Calculated properties

With HSE, we obtain for W3MoS4I4 [R3m] a calculated band gap of 1.8 eV. With HSE, we obtain for La2HgThO6 [R-3m] a calculated band gap of 3.5 eV. Calculations on CuTe2Br [P21/c] with HSE yield a calculated band gap of 1.3 eV. In the lab, it shows an optical gap of 1.2 eV (single crystal, 298 K, spectral reflectance). With HSEsol, we obtain for CsTlTiO3 [Cmcm] a calculated band gap of 4.0 eV. Calculations on Mg4ReN5 [I4] with HSE yield a calculated band gap of 2.2 eV. Calculations on NaAlSe2 [I4/mcm] with HSE yield a calculated band gap of 3.2 eV. With r²SCAN+U, we obtain for VF2 [P-31m] a calculated band gap of 2.6 eV. With DD-r²SCANH, we obtain for Na2[B(OH)4]Cl [P4/nmm] a calculated band gap of 9.6 eV.